Simulation summary

[r2SCAN+D3(BJ)] W3TaSe7Te (P3m1), Mo incorporated on the W sublattice (Mo_W) (site 1 of 3), 8.33% Mo doping (remark: doubtful: the cells may be in different spin or electronic states, so their differences needn't come from the stated change): density of states within about 0.4 eV of the Fermi level = 0.189 states/eV per atom
[r²SCAN] diniobium carbide (P-3m1), Mg incorporated on the Nb sublattice (Mg_Nb), substituted fraction x = 1/18: substitution energy = 1.83 eV